Computed values

formula & space group & system & functional & result \\
\hline
Au$_4$In$_7$Bi & P-43m & neutral vacancy on the In sublattice (site 2 of 3), 24 atoms per supercell & DFT-PBEsol & DOS near E$_F$ (about ±0.4 eV) 0.357 states/eV per atom \\
La$_9$Ru$_4$In$_5$ & I4/mmm & Mg replacing In (8-fold site), 1 of 10 replaced & HISS & DOS near E$_F$ (about ±0.4 eV) 0.503 states/eV per atom \\
RbCl$_2$F(010) & Cm & 9.2 Å slab & DFT-r2SCAN & CBM depth below vacuum 3.48 eV \\
A15 Nb$_3$Ge & - & Sn replacing Nb, 1 of 24 replaced & DFT-PBEsol & DOS near E$_F$ (about ±0.4 eV) 0.854 states/eV per atom \\